| Compound | Space group | Case | Theory | Remark | Result |
|---|---|---|---|---|---|
| B₄P₂AsSb | P3m1 | - | GGA-PBEsol | - | C44 101.1 GPa; Poisson's ratio νH in the Hill approximation 0.180; empirical Vickers hardness estimate 17.25 GPa; vL (polycrystal) 7.951 km s⁻¹; polycrystalline shear wave velocity 4.969 km s⁻¹; elastic Debye temperature θD 683.6 K |
| CoAuLi₂O₄ | Pm | - | GGA-PBEsol | doubtful | effective mass of electrons 7.65 m₀ |
| Cu2ZnI4 | P-42m | - | GFN1-xTB (tight binding) | - | mean atomic volume 32.8 Å³/atom |
| VAlCs₂Te₄ | C2 | - | optPBE-vdW | doubtful | hole effective mass (harmonic mean over directions) 1.677 m₀ |
| TiCaLi₂O₄ | I-42m | - | r²SCAN | - | ε(0) 10.5 |
| NiRbAsF₆ | P3 | - | PBEsol0 | - | mean atomic volume 16.8 Å³/atom |
| ZnCdSe₂ | R3m | -2% biaxial strain in the (0001) plane | r²SCAN | - | mean atomic volume 25.1 Å³/atom |
| HfTi₂Sb | P4/mmm | - | GGA-PBEsol | - | mean atomic volume 18.6 Å³/atom |
| YMgAl | Imma | - | AM05 | - | mean atomic volume 22.4 Å³/atom |
| CuPS₃ | P4₂/mnm | - | GGA-PBEsol | doubtful | average ε∞ 7.559; directionally averaged long-wavelength refractive index 2.749 |
| PdPtF6 | R-3 | -1% uniaxial strain along [0001] | r²SCAN+SOC | - | density of states within about 0.2 eV of the Fermi energy 1.102 states/eV per atom |
| GaInF4 | C2/c | - | r²SCAN | - | hole effective mass (harmonic mean over directions) 0.958 m₀ |